diamond cubic Si (Fd-3m), B on Si's site next to interstitial C, in its lowest form at each charge / r2SCAN (remark: one charge would lose its carrier to a band) / (0/+1) level relative to the valence band maximum -0.21 eV / shift per unit pressure of the (+1/0) defect level measured from the valence band edge, ET − EV 9 meV/GPa / pressure coefficient of EC − ε(+1/0) -27 meV/GPa
zinc-blende AlAs (F-43m), Au on Al's site / G0W0@r2SCAN + r2SCAN relaxation energies (remark: spin-orbit coupling matters here, and is left out; less sure for a partly filled d or f shell; not converged with the cell's size; not checked against measurements) / (−2/−1) level relative to the valence band maximum 1.54 eV
low quartz (silica), Sn dopant on a Si site / G0W0@r2SCAN + r2SCAN relaxation energies (remark: a charge may not be stable; the host's gap may be too narrow; not converged with the cell's size; not checked against measurements) / (−1/0) level relative to the valence band maximum 7.36 eV / (−2/−1) level relative to the valence band maximum 7.27 eV
rhombohedral YOF (R-3m), interstitial Ta / G0W0@r2SCAN + r2SCAN relaxation energies (remark: a lower state may be missing; spin-orbit coupling matters here, and is left out; less sure for a partly filled d or f shell; the host's gap may be too narrow; not converged with the cell's size; not checked against measurements) / (+1/+2) level relative to the valence band maximum 4.41 eV